## InGaZnO4 in P2/m, #10, Sn–vacancy defect pair (Sn_Ga–v_Zn), with its cations ordered, net spin 1 μB at charge 0 and 0 μB at charge -1
HISS results
remark: one charge is never the lowest (negative U); such values missed their lab check
E_em for electron capture at q = 0 (vertical, if radiative): 1.30 eV
vertical photoionization energy for electron emission from charge state -1: 3.81 eV
vertical luminescence energy for valence-band hole capture, initial defect charge -1: 0.23 eV
vertical optical ionization energy, hole to the valence band, initial charge state 0: 2.74 eV

## magnesium diffusion in the Ir lattice
RPBE results
remark: the same calculation in r2SCAN missed its lab check
ΔE_sub of Mg relative to the most stable Mg state there: 0.00 eV
ΔE(Mg_Ir–V_Ir) vs. the lowest-energy Mg configuration there: 1.51 eV

## surface reaction Si2Cl6(ads) → 2 SiCl3(ads) on Si-terminated C54-TiSi2(111) with 8.8 CH3 per nm² coadsorbed, 1.36 nm² cell
rev-vdW-DF2 results
remark: this method missed its lab check on clean surfaces' barriers; the surface itself rearranges; the layer rearranges into a higher form than its reference, and a lower one may exist; may include a further rebuilding of the surface; only an estimate, as no saddle converged
transition-state energy relative to the adsorbed reactant: 4.34 eV
TS energy vs. gas-phase reactant: 3.92 eV

## Ti in P63/mmc, #194, Os substituting for Ti at the I2 intrinsic stacking fault on (0001)
RPBE on r2SCAN geometries results
remark: not checked against measurements; a lower structure may be missing
E_seg at the site nearest the fault plane, negative for binding: 0.007 eV
segregation energy at the lowest-energy site near the fault (negative = bound): -0.155 eV

## hydroxylated α-Al2O3(0001) surface with 15.3 bridging OH groups per nm², band of the bend of OH bonded to two Al (the higher in wavenumber of 2 such; one mode per cell) at the reacting site after the step O-H* + RuCp2 → O-Ru(C5H5)* + CpH, 1.4 nm² cell
r2SCAN+rVV10 results
remark: the product may have lower forms; less sure, as it couples to atoms that were held
band composition (share of the assigned motion): 80 %

## diffusion of the interstitial C along the coincidence interface of Al3Sc(111) with Ta-terminated WC-type TaN(0001), matched at 1:4 surface cells, rotated by 0°, TaN strained by -1.6% and -1.6%
RPBE results
remark: the same calculation in r2SCAN missed its lab check; an idealized interface
segregation energy relative to the same defect in bulk Al3Sc (negative = favourable): -0.61 eV

## gaseous Ga(EtCp)Me, name: (ethylcyclopentadienyl)(methyl)gallium
G0W0@ωB97X-D3(BJ)//ωB97X-D3(BJ) results
remark: not checked against measurements
binding energy of occupied level 19, counted from the highest, with levels of like energy grouped: 21.6 eV
binding energy of occupied level 20, counted from the highest, with levels of like energy grouped: 22.0 eV
binding energy of occupied level 21, counted from the highest, with levels of like energy grouped: 22.2 eV
binding energy of occupied level 22, counted from the highest, with levels of like energy grouped: 24.9 eV
binding energy of occupied level 23, counted from the highest, with levels of like energy grouped: 25.1 eV
binding energy of occupied level 24, counted from the highest, with levels of like energy grouped: 25.1 eV

## untwisted (0°) bilayer of CdCl2 atop GaSe with the bottom-to-top stacking sequence AbbA CaB, sites lettered from the bottom, anions in capitals, strained to a common lattice
rev-vdW-DF2 results
remark: not checked against measurements
potential step ΔV (upper minus lower vacuum): 41.3 mV
interlayer shear mode frequency in the rigid-layer approximation: 14.7 1/cm
out-of-plane rigid-layer mode frequency: 28.0 1/cm

## trigonal YOF, Br on the O site
HSE06 results
remark: the carriers may be the host's own; a further charge may be stable; this method missed its lab check
maximum stable charge state: 1 e

## hydroxylated monoclinic ZrO2(001) surface (7.5 bridging OH/nm²), C atom (in C4H10AlO; bonded to 3 H and Al) of the adsorbed product of the step O-H* + AlMe2(OiPr) → O-AlMe(OiPr)* + CH4, coverage 0.93 per nm²
r2SCAN ΔSCF on r2SCAN+rVV10 geometries results
remark: not checked against measurements; the product may have lower forms
C 1s core-level shift (CLS) referenced to C coordinated by 3 H and Al in the free Al(CH3)2(OiPr) molecule: -1.43 eV
initial-state part of the C 1s shift (relative to C bonded to 3 H and Al in gaseous AlMe2(OiPr)): -0.35 eV
final-state C 1s core-level shift contribution relative to the C bonded to 3 H and Al in free AlMe2(OiPr) molecules: -1.08 eV

## sinoite (Si2N2O), Sb on the Si site, net spin 1 μB at charge 0 and 0 μB at charge -1
DD-r2SCAN results
remark: such values missed their lab check
E_em for electron capture at q = 0 (vertical, if radiative): 2.36 eV
vertical photoionization energy for electron emission from charge state -1: 5.13 eV
vertical luminescence energy for valence-band hole capture, initial defect charge -1: 2.92 eV
vertical optical ionization energy, hole to the valence band, initial charge state 0: 5.69 eV

## thermal ALD of Ni on Ni(111) from Ni(dmap)2, then (CH3)2NNH2, doses: 10 Pa for 2 s then 100 Pa for 10 s, with 5 s purges, dmap: 1-dimethylamino-2-propoxide
a mean-field microkinetic model on rev-vdW-DF2 (worse than guessing on published processes) results
remark: this model missed its lab check; may miss an oxide, with no Hubbard U; the model has no sink for the precursor's carbon, so any that stays limits growth; self-limited growth, with solid C favoured
net Ni growth per cycle at 400 °C: 12 atoms/nm²

## rutile SnO2 in P42/mnm, #136, Ca on the Sn site, charge -1, spin 1/2, about Cs symmetry, nucleus: Sn with 6 O at 2.06 to 2.08 Å, 3.58 Å from the atom with the most spin
HSE06 results
spin density integrated over the atom's Voronoi cell: 0.000 electrons

## atomic H adsorbed on Al/Rh-terminated RhAl(110) precovered with 4.9 AlCl per nm², 1.01 nm² cell
rev-vdW-DF2 results
remark: this method missed its lab check on clean surfaces
formation energy relative to H2(g): -0.32 eV
weakening of adsorption relative to the clean surface (positive if weaker): 0.17 eV

## V_O–F complex near the Si(001)/Si4O5N2 interface, 0.6 Å into the amorphous Si4O5N2 from interface 1
HSE06 results
remark: one site in one model
integrated spin density in charge state 0: 1 μB
F–Si bond length, the shortest bond of the F atom, in charge state 0: 1.580 Å
IAO charge on the fluorine atom (q = 0): -0.54 e
largest Hirshfeld-projected spin on any one atom, an Si atom, charge state 0: 0.46 μB

## amorphous indium-gallium oxide (3:1 In:Ga), In atom (bonded to 5 O; to 6 O without the defect; 3.38 Å from the defect) at interstitial H (charge -1; as H on metal; nearest metals In at 1.7 Å, In at 2.0 Å, In at 3.0 Å, In at 3.3 Å and In at 3.4 Å)
r²SCAN results
remark: not checked against measurements; a learned potential made the glass; usually not the lowest form at this charge; without the cell's charged background, about 0.2 eV higher per unit of positive charge; with the core hole its sign may differ
initial-state In 1s binding energy relative to the average for indium in the defect-free film: 0.43 eV
In 1s binding energy shift without final-state effects, relative to the same atom in the absence of the defect: -0.03 eV